- triclinic arsenic(III) sulfide in P-1, no. 2, +1% uniaxial strain parallel to [010]: rev-vdW-DF2 theoretical E_gap 1.59 eV; vs observed: unstrained As2S3 (amorphous): optical gap 2.34 eV (optical absorption)
- PdNiCuSb in Pmmm: LDA K_0 179 GPa
- rhombohedral Mo2Co3Ag2 in R3m, no. 160: MACE-MPA-0 (machine-learned potential) formation energy from the elements 0.36 eV atom⁻¹
- Hf3Ta2AlC2 in P3m1: SCAN (remark: doubtful: it includes the strain energy of another functional's geometry) formation energy from the elements -0.54 eV atom⁻¹